Calculated properties

LAK on r2SCAN geometries gives an O atom (bonded to 1 In, 1 Ga and 2 Zn at 1.86 to 2.25 Å) in amorphous In-Ga-Zn oxide (In:Ga:Zn = 1:3:2) (defect-free, quenched sample 1) (remark: such values missed their lab check; a learned potential made the glass) a quadrupole coupling C_Q of ¹⁷O of 2.58 MHz.
RPBE on r2SCAN+rVV10 geometries gives isolated Cu atom on suspended pristine graphene (remark: the same calculation in r2SCAN+rVV10 missed its lab check) a binding energy (at its deepest site, against the free atom, positive if bound) of -0.10 eV and an energy relative to the free atom (at the transition state for passing through) of 8.21 eV.
HSE06 on r2SCAN geometries predicts that a Ga atom (bonded to 4 O; 3.65 Å from the defect) at interstitial H (charge -1; as a hydroxyl; nearest metals In at 2.8 Å, In at 2.8 Å, In at 2.9 Å, In at 3.0 Å and In at 3.1 Å) in amorphous mixed oxide of indium, gallium and zinc in the atomic proportions 2:1:1 (remark: such values missed their lab check; a learned potential made the glass; it may ionize in a larger cell; metals trap two of the electrons, and in HSE06 such forms are almost never as stable as charge +1; includes a lasting rearrangement of the glass) has a quadrupole coupling C_Q of ⁷¹Ga of -12.3 MHz.
PBE0-D3(BJ)//ωB97X-D3(BJ) predicts that gaseous PbOF⁺ (singlet, cation of: fluorooxolead) (remark: a ground state's spin is unsure) has an electronic energy of the triplet relative to the singlet of -0.03 eV.
BEEF-vdW on rescaled rev-vdW-DF2 geometries predicts that silver replacing one aluminum atom in the outermost layer of the (110) surface of NiAl terminated by aluminum and nickel (remark: the same calculation in rev-vdW-DF2 missed its lab check on pure metals) has a substitution energy (Ag taken from solid Ag, Al returned to solid Al) of 1.21 eV and a segregation energy (from the like site 4.2 Å deep, negative if this site is favored) of -0.59 eV.
HSE06//r2SCAN+rVV10 gives hydroxylated β-Ga2O3(010), with 5.8 terminal OH and 5.8 bridging OH per nm², after replacing 0.7 OH per nm² by Cl (1.37 nm² cell) a highest occupied level of the slab's upper half (relative to vacuum) of -8.10 eV and a lowest unoccupied level of the slab's upper half (relative to vacuum) of -3.40 eV.
rev-vdW-DF2//r2SCAN+rVV10 predicts that the reaction Ta(NtBu)(NMe2)3 → Ta(NtBu)(NMe2)2* + NMe2* (Ta(NtBu)(NMe2)3 = (tert-butylimido)tris(dimethylamido)tantalum) at a full inhibitor layer of (dimethylamino)trimethylsilane (bound by SiMe3(NMe2) → SiC5H14N* + ½ H2; 1.9 per nm²), less one molecule per cell, on pristine Ru(0001) (1.57 nm² periodic slab model) (remark: not checked against measurements; an unconfirmed saddle) has a transition-state energy (relative to the separated reactants) of -1.55 eV, an activation barrier (from the adsorbed state) of 0.20 eV and a shift of the transition-state energy by the inhibitor (inhibited less uninhibited surface, each at its best site) of 1.36 eV.
ωB97M-V//ωB97X-D3(BJ) predicts that gaseous Re(OH)4 (name: tetrahydroxorhenium) (remark: not checked against measurements; spin-contaminated) has a vertical ionization energy of 8.65 eV.
PBE0-D3(BJ) predicts that the gas-phase reaction SnCl → Sn + Cl (remark: spin-orbit coupling is treated only roughly) has a Sn-Cl distance to the leaving ligand in the reactant of 2.369 Å, a total Wiberg-Mayer bond order to the leaving ligand of 1.02, a relaxed force constant of the bond that breaks of 193 N/m, a Bader charge on the leaving ligand in the reactant of -0.62 e and an electronic dissociation energy to unrelaxed fragments of 386 kJ/mol.
scalar-relativistic MP2 predicts that an isolated system of one neutral arsenic atom and one neutral ruthenium atom (lowest electronic state found, head-on collision, vs. center-of-mass energy) (remark: not checked against measurements) has a distance of closest approach (at 3000 eV) of 0.453 Å.
r2SCAN ΔSCF on r2SCAN+rVV10 geometries predicts that a Hf atom (in Cl2Hf; bonded to 2 Cl, and to 2 O of the surface) of the adsorbed product of the step O-H* + O-HfCl3* → (O)2HfCl2* + HCl (earlier: HfCl4 binds at O-H and loses Cl as HCl) on hydroxylated monoclinic HfO2(-111), with 2.3 terminal OH and 2.3 bridging OH per nm² (coverage 0.76 per nm²) (remark: its lab check passed, but had no case like this; the product may have lower forms; less sure for a transition metal in a compound) has a core-level Hf 4f7/2 binding-energy shift (relative to the substrate's own line) of 0.41 eV, an initial-state part of the Hf 4f7/2 shift (relative to the substrate's own line) of 0.10 eV and a final-state (screening) part of the Hf 4f7/2 shift (relative to the substrate's own line) of 0.31 eV.
RPBE on r2SCAN geometries gives one impact of a neutral 15 eV Ar atom on Cl-passivated 2×1 Si(100) surface with each dimer atom capped by a single Cl (incident along the normal, aimed at a point 0.1 Å from the highest Si atom, on a line that passes 0.75 Å from Cl 1.9 Å above the top and 0.10 Å from Si at the top, slab at 0 K) (remark: not checked against measurements; one trajectory, not a mean) a lasting energy change (of the relaxed slab and whatever left it, at rest, over the untouched slab and the free projectile) of 4.78 eV.
DFT (PBEsol) predicts that wz-ZnO with a cation-site Ca concentration of 25% (zero stress, one Zn36Ca12O48 SQS supercell, coherent switching path through the planar layered-hexagonal structure) (remark: the same calculation in r2SCAN+rVV10 missed its lab check; real films switch at far lower fields) has an intrinsic coercive field from the path's steepest slope (forward) of 12.9 MV/cm and an intrinsic coercive field from the path's steepest slope (backward) of 11.4 MV/cm.
hybrid DFT (HSE06) predicts that Ca/Hf co-substituted wurtzite Al0.75Sc0.25N with cation-site fractions of 8.33% Ca and 8.33% Hf (zero pressure, one Al28Sc12Hf4Ca4N48 SQS) (remark: this method missed its lab check) has a computed band gap (counting any defect levels) of 3.36 eV.
RPBE predicts that Sn segregated at the Σ9 (221)[1-10] symmetric tilt grain boundary in bcc Mo (one solute per 0.89 nm² of boundary area) (remark: only its sign in r2SCAN was checked against measurements) has a Rice-Wang change in the work of separation per solute atom (negative if embrittling) (solute at its most stable site on either fracture surface) of -1.60 eV.
RPBE//rev-vdW-DF2 gives the SiHCl3 adsorbate on the Ni/Si-terminated NiSi(111) slab with a pre-existing Si adlayer of 2.6 atoms nm⁻² (periodic surface cell of 1.16 square nanometres) (remark: the same calculation in rev-vdW-DF2 missed its lab check on clean surfaces) an adsorption energy (negative if bound) of 0.23 eV and a change in adsorption energy from the clean surface (positive if weaker) of 0.03 eV.